a-InGaZnO4 at a low density of 4.75 g/cm³, metal with a share of the trapped electrons at an O vacancy (charge 0) by LAK on r2SCAN geometries (remark: such values missed their lab check, which had only other elements; a learned potential made the glass; some sites aren't minima in HSE06; some sites include a lasting rearrangement of the glass) => absolute value of C_Q(¹¹⁵In), averaged over 32 In-occupied sites 259 MHz, ¹¹⁵In C_Q magnitude (min. of 32 In sites) 113 MHz, largest absolute ¹¹⁵In quadrupole coupling constant C_Q among 32 sites where the atom is In 436 MHz, 1σ width of the distribution of indium-115 quadrupolar coupling (C_Q) magnitudes over 32 In sites 89 MHz, mean absolute nuclear quadrupole coupling constant C_Q of indium-115 across the 15 sites with 3 bonded oxygen neighbours 294 MHz, mean absolute nuclear quadrupole coupling constant C_Q of indium-115 across the 15 sites with 4 bonded oxygen neighbours 225 MHz